First-principles data

With HSE06 ΔSCF on r2SCAN+rVV10 geometries, we obtain for an Al atom (bonded to 3 C, and to O of the surface) of intact adsorbed AlEt3 on a-Al2O3 (7.2 OH/nm²) (θ = 0.90 nm⁻²) (remark: not checked against measurements; one small patch, and a learned potential made the glass; the surface is metastable, as it has a lower form) an Al 2p3/2 core-level shift relative to Al bonded to 3 C in gas-phase AlEt3 of -2.07 eV.